Calculated properties

Crystal  Space group  System  Functional  Remark  Total energy with respect to the Cm-ordered phase [meV/atom]
Sn3Ge3SeS3Te2  P1  P1 order with 50% unlike pairs  TM  doubtful: it includes the strain energy of another functional's geometry  -2.827
BaNa2GeSSe3  P1, triclinic  -  HSE06  -  -0.007
GaAlBSb3  Cm, monoclinic  P1 ordering, 57% unlike pairs  r2SCAN  -  25.25
Hf2NbVN4  P-1, triclinic  P-1 ordering, 80% unlike pairs  PBEsol+SOC  doubtful: it includes the strain energy of another functional's geometry  -4.107